DFT results

PbBiO₂F (0 0 1) surface (space group P2₁/m), slab thickness = 14.4 Å | HISS | calculated Eg: 3.7 eV
Rb2TiBr4I2 (space group C2/m), (010) surface, 3.7 Å film | HSE06 hybrid DFT | calculated Eg: 2.5 eV